DFT results

non-crystalline InGaZnO₄, O atom (bonded to 2 In and 1 Ga; 2.70 Å from the defect) at interstitial H (charge +1; as a hydroxyl; nearest metals In at 2.6 Å, Ga at 2.7 Å, Zn at 2.7 Å, Zn at 2.8 Å and Ga at 3.0 Å) | LAK on r2SCAN geometries (remark: such values missed their lab check; a learned potential made the glass) | quadrupole coupling C_Q of ¹⁷O: 4.53 MHz